Formula; System; Theory; Remark; Result
silylation channel of the gas-phase WF6 + SiH2Cl2 reaction leading to W(SiHCl2)F5 + HF; -; transition-state theory with Eckart tunneling on ωB97M-V//ωB97X-D3(BJ); not checked against measurements; "log10(k_∞/k_coll) at 100 °C -34.5; log10(k_∞/k_coll) at 200 °C -28.2; log10(k_∞/k_coll) at 300 °C -24.1; log10(k_∞/k_coll) at 400 °C -21.2"
gas-phase reaction HfCpCl3 + Si(OH)(CH3)(OSiH3)2 → Hf(OSi(CH3)(OSiH3)2)CpCl2 + HCl; "second reactant: a molecular model of a silanol beside a methyl; surface modeled: a low-k organosilicate"; transition-state theory with Eckart tunneling on ωB97M-V//ωB97X-D3(BJ); "not checked against measurements; overstated, as the saddle lies below the reactants"; "log10(k_∞/k_coll) at 100 °C -7.2; log10(k_∞/k_coll) at 200 °C -7.5; log10(k_∞/k_coll) at 300 °C -7.6; log10(k_∞/k_coll) at 400 °C -7.7"
clean (110) surface of tungsten; "reaction MeSO3H → O3SMe* + H* (by O-H scission; MeSO3H = methanesulfonic acid), 1.13 nm² supercell, gas pressure 10 Pa"; transition-state theory on optB88-vdW//r2SCAN+rVV10; "r2SCAN+rVV10 missed its lab check on sticking probabilities; a lower, reacted state exists; an upper limit; no saddle was found"; log10 of the reactive sticking probability at 250 °C 0.0
clean TiN (100) facet; "reaction Ru(tmm)(CO)3 → Ru(tmm)(CO)2* + CO* (Ru(tmm)(CO)3 = tricarbonyl(trimethylenemethane)ruthenium) at a full inhibitor layer of pivalic acid (bound by tBuCOOH → C5H9O2* + ½ H2; 3.9 per nm²), 1.78 nm² supercell, gas pressure 10 Pa"; transition-state theory on rev-vdW-DF2//r2SCAN+rVV10; "not checked against measurements; from a constrained structure, not a true saddle; the reference layer relaxed to a lower form; with estimated vibrations"; log10 of the reactive sticking probability at 250 °C -63.2
gas-phase silylation SiHCl3 + SiHCl3 → Si2Cl6 + H2; -; transition-state theory with Eckart tunneling on ωB97M-V//ωB97X-D3(BJ); not checked against measurements; "log10(k_∞/k_coll) at 100 °C -46.3; log10(k_∞/k_coll) at 200 °C -37.8; log10(k_∞/k_coll) at 300 °C -32.1; log10(k_∞/k_coll) at 400 °C -28.1"
the gas-phase ligand exchange WCl5 + Si2H6 → WHCl4 + SiH3SiH2Cl; -; transition-state theory with Eckart tunneling on ωB97M-V//ωB97X-D3(BJ); "not checked against measurements; strong spin-orbit coupling is left out"; "log10(k_∞/k_coll) at 100 °C -12.5; log10(k_∞/k_coll) at 200 °C -10.9; log10(k_∞/k_coll) at 300 °C -9.9; log10(k_∞/k_coll) at 400 °C -9.2"
the gas-phase ligand exchange SiH3N(CH3)2 + SiH2Cl2 → SiH3Cl + SiH2ClN(CH3)2; -; transition-state theory with Eckart tunneling on ωB97M-V//ωB97X-D3(BJ); not checked against measurements; "log10(k_∞/k_coll) at 100 °C -12.0; log10(k_∞/k_coll) at 200 °C -10.9; log10(k_∞/k_coll) at 300 °C -10.1; log10(k_∞/k_coll) at 400 °C -9.5"
gas-phase ligand-exchange reaction MoOF4 + AlH(CH3)2 → MoH(O)F3 + Al(CH3)2F; -; transition-state theory with Eckart tunneling on ωB97M-V//ωB97X-D3(BJ) (ωB97X-V for some structures); "not checked against measurements; in ωB97M-V at 300 °C it's limited by collisions, so only an upper bound; overstated, as the saddle lies below the reactants"; "log10(k_∞/k_coll) at 100 °C 0.0; log10(k_∞/k_coll) at 200 °C 0.0; log10(k_∞/k_coll) at 300 °C 0.0; log10(k_∞/k_coll) at 400 °C 0.0"
the gas-phase oxidative addition CuCl + SiH2Cl2 → Cu(SiH2Cl)Cl2; -; transition-state theory with Eckart tunneling on ωB97M-V//ωB97X-D3(BJ); "this method missed its lab check on rates; needs a change of spin, so may be far slower; may be far slower at low pressure; a path in another spin may be far faster"; "triplet-channel log_10(reaction probability per collision) at 100 °C and p → ∞ -39.0; triplet-channel log_10(reaction probability per collision) at 200 °C and p → ∞ -31.5; triplet-channel log_10(reaction probability per collision) at 300 °C and p → ∞ -26.6; triplet-channel log_10(reaction probability per collision) at 400 °C and p → ∞ -23.2"
the gas-phase reaction MoO2Br2 + cyclo[CH2SiH2CH2SiH2] → MoO2(CH2SiH2CH2SiH2Br)Br; "second reactant: a molecular model of a carbosilane ring of two Si; surface modeled: a low-k organosilicate"; transition-state theory with Eckart tunneling on ωB97M-V//ωB97X-D3(BJ); not checked against measurements; "log10(k_∞/k_coll) at 100 °C -23.0; log10(k_∞/k_coll) at 200 °C -19.4; log10(k_∞/k_coll) at 300 °C -17.1; log10(k_∞/k_coll) at 400 °C -15.4"
gas-phase reaction TaCl5 + HCOOH → Ta(HCOO)Cl4 + HCl; -; transition-state theory with Eckart tunneling on ωB97M-V//ωB97X-D3(BJ); this method missed its lab check on rates; "log10(k_∞/k_coll) at 100 °C -3.5; log10(k_∞/k_coll) at 200 °C -3.6; log10(k_∞/k_coll) at 300 °C -3.6; log10(k_∞/k_coll) at 400 °C -3.6"
clean (0001) surface of ruthenium; "reaction [I]* + HfCl4 → Cl* + [I]HfCl3 at a full inhibitor layer of iodoethane (bound by EtI → C2H4* + I* + ½ H2; 2.5 per nm²), 1.57 nm² supercell, gas pressure 10 Pa"; transition-state theory on rev-vdW-DF2//r2SCAN+rVV10; "not checked against measurements; no saddle was found; the products lie above the transition state; with estimated vibrations"; log10 of the reactive sticking probability at 250 °C -12.2
clean (110) surface of molybdenum; "reaction Mo(C6H6)2 → C12H11Mo* + H* (by C-H scission) at a full inhibitor layer of (dimethylamino)trimethylsilane (bound by SiMe3(NMe2) → SiC5H14N* + ½ H2; 2.0 per nm²), 1.54 nm² supercell, gas pressure 10 Pa"; transition-state theory on optB88-vdW//r2SCAN+rVV10; "not checked against measurements; a structure isn't fully relaxed; an unconfirmed saddle; the inhibitors move aside, over an unknown barrier; with estimated vibrations"; log10 of the reactive sticking probability at 250 °C -7.8
gas-phase abstraction Mo(PhEt)2 + H → Mo(cyclo[C(CHCH3)CHCHCHCHCH])(PhEt) + H2; PhEt: ethylbenzene; transition-state theory with Eckart tunneling on ωB97M-V//ωB97X-D3(BJ); not checked against measurements; "log10(k_∞/k_coll) at 100 °C -5.1; log10(k_∞/k_coll) at 200 °C -4.4; log10(k_∞/k_coll) at 300 °C -4.0; log10(k_∞/k_coll) at 400 °C -3.6"
NH2/NH-terminated amorphous Si3N4 (4.3 NH2/nm², 4.3 NH/nm²); "reaction N-H* + Hf(NMe2)4 → N-Hf(NMe2)3* + HNMe2 (Hf(NMe2)4 = tetrakis(dimethylamido)hafnium) at a full inhibitor layer of 1,2,4-triazole (bound by triazole + NH2* → C2H2N3* + NH3; 3.4 per nm²), 1.16 nm² supercell, gas pressure 10 Pa"; transition-state theory on HSE06-D3(BJ)//r2SCAN+rVV10; "not checked against measurements; its edge-sharing tetrahedra may be unusually reactive; no saddle was found; one patch of a glass that a learned potential made; the products lie above the transition state; the slab has a lower form; with estimated vibrations"; log10 of the reactive sticking probability at 250 °C -13.8
the gas-phase silylation NbCl5 + SiH2Cl2 → Nb(SiHCl2)Cl4 + HCl; -; transition-state theory with Eckart tunneling on ωB97M-V//ωB97X-D3(BJ); not checked against measurements; "log10(k_∞/k_coll) at 100 °C -23.5; log10(k_∞/k_coll) at 200 °C -19.6; log10(k_∞/k_coll) at 300 °C -17.1; log10(k_∞/k_coll) at 400 °C -15.3"
the gas-phase addition Ta((CH3)3CN)(N(CH3)2)3 + H2 → TaH((CH3)3CNH)(N(CH3)2)3; -; transition-state theory with Eckart tunneling on ωB97M-V//ωB97X-D3(BJ); "not checked against measurements; may be far slower at low pressure"; "log10(k_∞/k_coll) at 100 °C -18.7; log10(k_∞/k_coll) at 200 °C -15.5; log10(k_∞/k_coll) at 300 °C -13.4; log10(k_∞/k_coll) at 400 °C -11.9"
bare C54-TiSi2(001); "reaction RuCpEt(CO)2 → C9H9O2Ru* + H* (by C-H scission; RuCpEt(CO)2 = dicarbonyl(cyclopentadienyl)(ethyl)ruthenium), 1.57 nm² cell, gas at 10 Pa"; transition-state theory on r2SCAN+rVV10; "this method missed its lab check on sticking probabilities; the slab has a lower form; with estimated vibrations"; log10 of the reactive sticking probability at 250 °C 0.0
gas-phase ligand-exchange reaction SnCl4 + Si2H6 → SnHCl3 + SiH3SiH2Cl; -; transition-state theory with Eckart tunneling on ωB97M-V//ωB97X-D3(BJ); not checked against measurements; "log10(k_∞/k_coll) at 100 °C -22.6; log10(k_∞/k_coll) at 200 °C -18.8; log10(k_∞/k_coll) at 300 °C -16.3; log10(k_∞/k_coll) at 400 °C -14.5"
gas-phase reaction SiCl3(CH2CH2CH3) + Si(NH2)(OSiH3)3 → SiCl2(NH2)(CH2CH2CH3) + SiCl(OSiH3)3; "second reactant: a molecular model of an amino group on oxide; surface modeled: silicon oxynitride"; transition-state theory with Eckart tunneling on ωB97M-V//ωB97X-D3(BJ); "not checked against measurements; another path may be far faster"; "log10(k_∞/k_coll) at 100 °C -15.5; log10(k_∞/k_coll) at 200 °C -14.2; log10(k_∞/k_coll) at 300 °C -13.3; log10(k_∞/k_coll) at 400 °C -12.7"
gas-phase reaction Hf(CH3)2Cp2 + SiH3OH → Hf(OSiH3)(CH3)Cp2 + CH4; "second reactant: a molecular model of a lone silanol, in its smallest model; surface modeled: silica"; transition-state theory with Eckart tunneling on ωB97M-V//ωB97X-D3(BJ); not checked against measurements; "log10(k_∞/k_coll) at 100 °C -9.2; log10(k_∞/k_coll) at 200 °C -8.7; log10(k_∞/k_coll) at 300 °C -8.4; log10(k_∞/k_coll) at 400 °C -8.2"
silylation channel of the gas-phase Rh(CH2CHCH2)(CO)2 + SiH4 reaction leading to Rh(SiH3)(CO)2 + CH3CHCH2; -; transition-state theory with Eckart tunneling on ωB97M-V//ωB97X-D3(BJ); not checked against measurements; "log10(k_∞/k_coll) at 100 °C -11.1; log10(k_∞/k_coll) at 200 °C -9.6; log10(k_∞/k_coll) at 300 °C -8.6; log10(k_∞/k_coll) at 400 °C -7.9"
amorphous SiO2 with 4.1 OH/nm²; "reaction [C2H3O2]* + Mo(C6H6)2 → [C2H3O2]Mo(C6H6)* + C6H6 at a full inhibitor layer of acetic acid (bound by AcOH + OH* → C2H3O2* + H2O; 3.4 per nm²), less one molecule per cell,, 1.45 nm² supercell, gas pressure 10 Pa"; transition-state theory on optB88-vdW//r2SCAN+rVV10; "not checked against measurements; a structure isn't fully relaxed; from a constrained structure, not a true saddle; one patch of a glass that a learned potential made; the slab has a lower form; with estimated vibrations"; log10 of the reactive sticking probability at 250 °C -12.6
gas-phase reaction WOCl4 + H2O2 → WO(OOH)Cl3 + HCl; -; transition-state theory with Eckart tunneling on ωB97M-V//ωB97X-D3(BJ); this method missed its lab check on rates; "log10(k_∞/k_coll) at 100 °C -8.0; log10(k_∞/k_coll) at 200 °C -7.4; log10(k_∞/k_coll) at 300 °C -7.0; log10(k_∞/k_coll) at 400 °C -6.6"